[LDA] lanthanum aluminum germanide (LaAlGe), (110)-oriented film, approximately 8 Å thick, with Ga on the outermost Al sites: DOS near E_F (about ±0.2 eV) = 0.457 states/eV per atom
[LDA] C40 tantalum disilicide [P6_422, No. 181], (0001) slab, 4.4 Å slab: DOS near E_F (about ±0.2 eV) = 0.623 states/eV per atom